Computed values

SnSSe, atomically thin sheet; HSE06@PBE; ionization potential (IP): 6.7 eV
tetragonal ScAlN2 (P4/mmm), neutral scandium on the aluminum site (ScAl), 32-atom cell; DFT (PBEsol); mean radial shift ⟨Δr⟩ of the defect's first neighbours (negative if inward): 0.075 angstrom; largest atomic shift in the host crystal: 0.086 angstrom
trigonal SiGe15 (P3m1), neutral silicon on the germanium site (SiGe) (site 4 of 15), 48-atom cell, Ge-rich; DFT (PBEsol) (remark: doubtful); formation energy E_f: -0.2 eV
monoclinic TaZrS4 (P2/m), neutral tantalum on the zirconium site (TaZr), 24-atom cell, from the pure elements; PET-MAD-S 1.6 (machine-learned potential) (remark: doubtful: it includes the strain energy of another functional's geometry); formation energy E_f: 1.8 eV
monoclinic CoCu (100) surface (C2/m), 16.5 Å film; DFT (PBE); work function Φ: 4.8 eV
HfO2 (Pca21), (010) surface, 5.0 Å film; HSE06@PBE; electron affinity (EA): 3.2 eV [measured: HfO2 (phase not stated): electron affinity = 2.5 eV]
orthorhombic IrNiSi2 (010) surface (Pmc21), 6.0 Å film; DFT (PBE); work function Φ: 4.8 eV
rhombohedral K2ClBr (R-3m); DFT (LDA); lattice parameter a: 4.402 angstrom; lattice constant c: 21.62 angstrom; D_calc: 2.657 g/cm3; nearest-neighbor distance averaged over all atoms: 3.090 angstrom; shortest interatomic distance: 3.063 angstrom
monoclinic W3MoS6O2 (Cm); PBE+D3(BJ); ΔH_f: -1.2 eV per atom
α-Mg3Bi2 (P-3m1), antimony substitutional on magnesium (SbMg) (6-fold site), 1 in 18; DFT (PBEsol); lattice parameter a: 4.690 angstrom; lattice constant c: 7.330 angstrom; average distance from the impurity site to the 6 nearest atoms: 3.211 angstrom; relative change in volume per atom: 1.458 %
orthorhombic HfZrTiN3 (Imm2), neutral nitrogen vacancy (VN) (site 1 of 3), 30-atom cell, from the pure elements; DFT (r2SCAN); formation energy E_f: 3.4 eV
TaC, (110) slab, about 8 Å thick, with Nb for the outermost Ta; optB86b-vdW; DOS within ~0.2 eV of E_F: 0.507 states/eV per atom
HfPN3 (Amm2), Si substituting for P, 1 in 6; DFT (PBEsol) (remark: doubtful); total spin moment m_s of the cell: 0.250 Bohr magnetons; largest on-site spin moment: 0.014 Bohr magnetons
tetragonal AgPt (P4/mmm); DFT (PBE); DOS within ~0.4 eV of E_F: 0.702 states/eV per atom; Drude ħω_p (rms average over x, y and z): 6.649 eV; Drude ħω_p (ab-plane component): 7.392 eV; intraband plasma frequency ω_p (E ∥ c): 4.832 eV; ρ × λ (directional average): 8.744 10⁻¹⁶ Ω m²; basal-plane ρλ: 7.063 10⁻¹⁶ Ω m²
LaNO4 (I41/amd); DFT (PBE); ΔH_f: -1.4 eV per atom
rhombohedral ZrTiN2 (10-10) surface (R-3m), 5.4 Å film; DFT (PBEsol) (remark: doubtful: it includes the strain energy of another functional's geometry); E_surf: 3.0 J/m²
monoclinic Ru2Rh (001) surface (C2/c), 4.2 Å film; DFT (PBEsol) (remark: doubtful: it includes the strain energy of another functional's geometry); E_surf: 2.7 J/m²
monoclinic NbO2 (100) surface (C2/m), 18.5 Å film; DFT (LDA); DOS within ~0.2 eV of E_F: 0.321 states/eV per atom
trigonal Nb6CN2 (P-31m); PET-OMat-S (machine-learned potential); ΔH_f: -0.7 eV per atom
HfZrO4 (Pc), (010) surface, 10.1 Å film; DFT (LDA); E_surf: 2.2 J/m²
monoclinic SnGe2N4 (P21/m); DFT (PBEsol); Sn–neighbour distance averaged over the 4 closest atoms: 2.018 angstrom; Ge–neighbour distance averaged over the 4 closest atoms: 1.854 angstrom
KNaSe (F-43m), As substituting for Se, 1 in 8; DFT (PBE) (remark: doubtful: it includes the strain energy of another functional's geometry); substitution energy E_sub: 2.9 eV
monoclinic Na2AlGaSi4O12 (C2); r2SCAN+rVV10 (remark: doubtful: it includes the strain energy of another functional's geometry); ΔH_f: -2.9 eV per atom
trigonal Mg3P2 (P-3m1); LAK (remark: doubtful: it includes the strain energy of another functional's geometry); ΔH_f: -0.7 eV per atom [measured: Mg3P2 (Ia-3): formation enthalpy = -464.6 kJ/mol (298 K, relative to white phosphorus)]
orthorhombic NbWO4 (010) surface (Cmmm), 10.5 Å film; DFT (PBEsol); E_surf: 1.3 J/m²
rhombohedral Mg3Zn2O5 (R-3m), neutral magnesium vacancy (VMg) (site 1 of 2), 40-atom cell; DFT (PBEsol) (remark: doubtful: the moment doesn't fit the electron count, so bands are partly filled on this k-mesh); calculated width of the largest electronic gap close to E_F: 2.549 eV; calculated E_LUMO − E_HOMO: 0.000 eV
MgHgSi2S6 (R3); DFT (PBEsol); effective mass of electrons: 0.43 m_0
inverse Heusler Mn2RuSi; DFT (PBE) (remark: doubtful: the average over energy may be far from the value at the Fermi level itself, and can even change the other way); spin polarisation in the vicinity of the Fermi level: 73.93 %
VAsO5 (Pmn21), sheet, 1 layer; PBE+D3(BJ); ionization potential (IP): 8.5 eV
monoclinic TaNbC2 (010) surface (C2/m), 6.3 Å film; DFT (PBEsol); DOS within ~0.2 eV of E_F: 0.431 states/eV per atom
α-AgF2, atomically thin sheet, 2 layers; rev-vdW-DF2; work function Φ: 7.1 eV
monoclinic GaAl2B2N5 (Cm), magnesium substitutional on aluminum (MgAl) (site 1 of 2), 25% Mg; WC; calculated width of the largest electronic gap close to E_F: 2.828 eV; calculated E_LUMO − E_HOMO: 0.000 eV